Simulation summary

Crystal; Symmetry; Functional; Remark; Result
NaScF4; P4/mmm, #123; WC; -; formation enthalpy -3.52 eV/atom
Al3Cu2Sr; P6/mmm, #191; HSE; -; "elastic tensor component C33 144.7 GPa; elastic tensor component C44 65.28 GPa; Poisson's ratio ν_H in the Hill approximation 0.200; longitudinal wave velocity of the polycrystalline aggregate 5.806 km s⁻¹; aggregate shear-wave velocity V_S 3.554 km s⁻¹; θ_D^el 444.1 K"
InSb2O4Br; P4/mmm, #123; GGA-PBEsol; -; static dielectric constant ε_0 28.0
MnMgTeO6; P312, #149; HSE; "not the ground state; without LO-TO splitting"; highest-frequency Γ mode without LO–TO splitting 725 cm-1